{"compound": "near-interface N dangling bond with two Si back bonds for Si3N4 on polar-oriented Al0.25Ga0.75N", "system": "3.3 Å into the amorphous Si3N4 from interface 2, the N face, (000-1), of Al0.25Ga0.75N against Si3N4, total charge 0, reaction: N• + H2 → N-H + H", "method": "r²SCAN + harmonic transition-state theory", "remark": "one path at one site in one model; the released atom ends up bonded, not free; more than one step, with one saddle converged; only H's modes are counted; no tunnelling; not checked against measurements", "ratio of reverse rate constants for H and D, k_r(H)/k_r(D), at 125 °C": 6.6, "ratio of reverse rate constants for H and D, k_r(H)/k_r(D), at 400 °C": 3.0}
{"compound": "regular Si-Si bond near the SiO2/Si0.75Ge0.25(001) interface with Si0.75Ge0.25 strained to Si", "system": "1.6 Å into the Si0.75Ge0.25 from interface 1, total charge 0, reaction: Si-Si + NH3 → Si-NH2 + H-Si", "method": "r²SCAN + harmonic transition-state theory", "remark": "one path at one site in one model; only H's modes are counted; no tunnelling; not checked against measurements", "ratio of reverse rate constants for H and D, k_r(H)/k_r(D), at 125 °C": 1.9, "ratio of reverse rate constants for H and D, k_r(H)/k_r(D), at 400 °C": 1.6}
{"compound": "Si dangling bond (backed by two Si and one O) near the interface of SiO2 on Si(001) (model 3)", "system": "0.7 Å into the Si from interface 2, total charge +1, reaction: Si-H → bare Si + H in a nearby bond", "method": "r²SCAN + harmonic transition-state theory", "remark": "one path at one site in one model; only H's modes are counted; no tunnelling; the same calculation in HSE06 missed its lab check", "ratio of reverse rate constants for H and D, k_r(H)/k_r(D), at 125 °C": 1.7, "ratio of reverse rate constants for H and D, k_r(H)/k_r(D), at 400 °C": 1.5}
{"compound": "regular Al-Sn bond near the interface of amorphous Al2O3 on SnO(001)", "system": "0.7 Å into the SnO from interface 1, total charge 0, reaction: Al-Sn + H2 → Al-H + H-Sn", "method": "r²SCAN+rVV10 + harmonic transition-state theory", "remark": "one path at one site in one model; only H's modes are counted; no tunnelling; not checked against measurements", "ratio of reverse rate constants for H and D, k_r(H)/k_r(D), at 125 °C": 2.0, "ratio of reverse rate constants for H and D, k_r(H)/k_r(D), at 400 °C": 1.7}